Computed values

Compound, Symmetry, System, Functional, Remark, Result, lab value
GeO, "Cmc2_1, no. 36", -, DFT-LDA, -, V/N 13.7 Å³ per atom, -
TaSi, "Fm-3m, no. 225", -, optB88-vdW, -, V/N 17.2 Å³ per atom, -
Al4PAs3, "P3m1, no. 156", -, r2SCAN meta-GGA, doubtful: it includes the strain energy of another functional's geometry, E_form -0.65 eV/atom, -
GeSiO4, "C2, no. 5", -, PBEsol+U, -, effective mass of electrons 0.60 m₀, -
MnFe2Co3Ni6, "Pmm2, no. 25", -, MACE-MPA-0 (machine-learned potential), -, VRH shear modulus G 94.78 GPa; VRH-averaged elastic modulus E 242.6 GPa; Poisson's ratio from the Hill-averaged bulk and shear moduli 0.280; v_L (polycrystal) 6.025 km s⁻¹; polycrystalline transverse sound velocity 3.330 km s⁻¹; Debye temperature from elastic constants 492.8 K, -
rock-salt SnP, -, -, PW91, -, electronic DOS in a window of about ±0.2 eV centered on the Fermi energy 0.342 states/eV per atom; Fermi velocity averaged over the Fermi surface 13.14 10⁵ m/s, -
TiCo2Al2, I4/mmm, -, GGA-PBE, -, lowest ω_opt(Γ) (< 0 if imaginary) 157.6 cm^-1, -
Cd3SeTe2, Imm2, -, HSE06@PBE, -, calculated smallest direct gap 1.209 eV, -
HfO2, "I4_1/amd, no. 141", using the TiO2 cell parameters, GGA-PBEsol, -, lowest ω_opt(Γ) (< 0 if imaginary) -177.0 cm^-1; average electronic part of the relative permittivity 4.277, unstrained HfO2 (phase not stated): electronic permittivity = 4 (refractive index squared)
Sr2N, R-3m, on the lattice of Ca2N, optB88-vdW, -, electronic DOS in a window of about ±0.2 eV centered on the Fermi energy 0.383 states/eV per atom; Fermi velocity averaged over the Fermi surface 3.959 10⁵ m/s, -
CdZnSSe, "P3m1, no. 156", biaxially strained by -0.75% in the (0001) plane, GGA-PBEsol, -, E(ε) − E(0) 0.801 meV/atom; mean biaxial stress (tension positive) -0.724 GPa, -
Li2NiAs2, "Cmcm, no. 63", -, DFT-LDA, -, calculated band-gap energy 0.00 eV, -
Co2In, "P6_3/mmc, no. 194", at p = 16 GPa, GGA-PBEsol, -, magnetic moment per atom 0.66 Bohr magnetons per atom, -
MoHfP2, "P-3m1, no. 164", +3.6% axial strain in the [11-20] direction, GGA-PBE, -, a 3.334 Å; c lattice constant 6.671 Å; crystallographic density D_x 8.529 g/cc; average nearest-neighbor distance 2.523 Å; distance from molybdenum to the closest atom in its first coordination shell 2.490 Å; first-shell Mo bond distance (max.) 2.505 Å, -
CdZn, "Fd-3m, no. 227", -, GGA-PBE, -, electronic DOS in a window of about ±0.2 eV centered on the Fermi energy 0.375 states/eV per atom; Fermi velocity averaged over the Fermi surface 15.31 10⁵ m/s, -
PbGeO2, "Cm, no. 8", using the SnGeO2 cell parameters, HSEsol, -, calculated band-gap energy 2.08 eV, -